Computed values

r2SCAN+rVV10 predicts that WTi2 (space group P-3m1) has an atomic volume of 16.2 Å3/atom.
DFT-HSE06 gives GaTlP2 (space group I-42d) a computed smallest direct gap of 0.98 eV, a bandgap calculated with spin–orbit coupling (SOC) of 0.95 eV, a ρ_calc of 5.94 g/cm3 and a formation energy ΔE_cp relative to the most competing phases of 113 meV/atom.
DFT-r2SCAN predicts that AlInSi2O6 (space group I41/a) has a heat of formation of -2.76 eV per atom.
DFT-r2SCAN predicts that SnTiHf2C2 (space group P63/mmc) has a ρ_calc of 10.17 g/cm3, a formation energy ΔE_cp relative to the most competing phases of 50 meV/atom, a cohesion energy of 6.86 eV per atom and a Fermi-level density of states of 0.25 per eV per atom.
DFT-r2SCAN gives the (21-30) surface of Cu2AgSi3P3S3 (space group P31m) (remark: may be polar) a surface energy σ of 0.69 J m-2.
DFT-r2SCAN gives InLi2O (space group P-3m1) a ρ_calc of 4.65 g/cm3, a formation energy ΔE_cp relative to the most competing phases of 53 meV/atom, a cohesion energy of 3.52 eV per atom and a Fermi-level density of states of 0.11 per eV per atom.
DFT-r2SCAN predicts that Ti2Li2O3 (space group R-3m) has a donor level depth E_C − E_D (hydrogenic model) of 102.8 meV, an a_B* of a hydrogen-like donor of 3.5 angstrom, a hydrogenic acceptor ionization energy E_A of 17.9 meV, an acceptor Bohr radius of 19.9 angstrom and a static relative permittivity ε_r screening a point charge of 20.1.
DFT-r2SCAN gives AgLiSb (space group F-43m) a K_0 of 54 GPa.
r2SCAN+U+rVV10 gives CuBF5 (space group P21/c) a ρ_calc of 3.41 g/cm3 and a formation energy ΔE_cp relative to the most competing phases of 24 meV/atom.
PBEsol with the coupling to phonons predicts that Rb2Fr2Se (space group R-3m) has a linear specific heat coefficient of 7.95 mJ/(mol K²).
DFT-r2SCAN gives Mg2ScLaLi2Sb4 (space group P-3m1) a net magnetization of 0.00 μB/atom.
DFT-HSE06 predicts that CuAuGaAlTe4 (space group I-4) has a computed E_g of 1.18 eV.
DFT-HSE06 predicts that PZO (space group P4/nmm) has a computed smallest direct gap of 3.78 eV, a ρ_calc of 7.64 g/cm3 and a formation energy ΔE_cp relative to the most competing phases of 102 meV/atom. In the lab, PbZrO3 (Pbam) shows a density of 8.3 g/cm³.
vdW-DF-cx predicts that IrTe4 (space group P2/m) has a net magnetization of 0.00 μB/atom.
DFT-HSE06 predicts that Pt4NiS5 (space group P42/mmc) has a computed smallest direct gap of 1.51 eV.
DFT-r2SCAN predicts that magnesium niobate (space group P42/mnm) has a ρ_calc of 4.96 g/cm3, a formation energy ΔE_cp relative to the most competing phases of 36 meV/atom and a cohesion energy of 6.45 eV per atom. In the lab, MgNb2O6 (columbite, Pbcn) shows a density of 5.04 g/cm³.